First-principles data

Co [Fm-3m], fully relaxed (111)[-1-12] shear deformation; PBEsol (remark: past the first instability in PBEsol); min. phonon freq. (17.5% shear strain, small-supercell q-points, excl. Γ acoustic modes, imaginary if < 0): -1.80 THz; min. phonon freq. (21% shear strain, small-supercell q-points, excl. Γ acoustic modes, imaginary if < 0): -2.92 THz
GaN (P63mc) with As on 2.78% of the N sites (1.2×10²¹ cm⁻³), periodic array of neutral dopants, at the undoped r2SCAN lattice, no spin-orbit coupling; LAK on r²SCAN geometries (remark: not checked against measurements); CBM energy of the doped crystal relative to the pristine CBM, after alignment at the host cores: 0.063 eV; spectral weight retained by the conduction band edge: 95 %; As contribution to the conduction band minimum: 0.8 %
bilayer of H-WSTe (S-W-Te from the bottom) sliding from AbA BaB to AbA CbC stacking, sites labeled bottom to top, uppercase for anions and lowercase for cations; LDA (remark: not checked against measurements); a (constrained to the monolayer lattice constant a_ML): 3.300 angstrom
I in place of one Si atom in the top plane of the Si/Ti-terminated Ti5Si3(0001) surface, I relaxes off the site; rev-vdW-DF2 (remark: this method missed its lab check on pure metals; reference state: run without spin, though it may be magnetic); segregation energy E_seg with respect to the same type of site at a depth of 5.1 Å (negative if this site is favoured): -3.44 eV